Computed values

RPBE gives the (11-20) face of Mg-Ag compound Mg7Ag2 (space group P-3m1, No. 164) a RPBE-calculated hydrogen adsorption energy ΔE_H* of -0.02 eV.
r²SCAN predicts that the Pd-Ga compound PdGa5 (space group I4/mcm, No. 140) has a ΔE_f of -0.22 eV atom⁻¹.
r2SCAN+rVV10 predicts that BaPo (space group Fm-3m) has a bulk modulus B_0 of 29 GPa.
r²SCAN predicts that the yttrium molybdenum fluoride Y11MoF36 (space group P1, No. 1) (remark: the magnetic order is undecided) has a net magnetization of 0.06 μB/atom.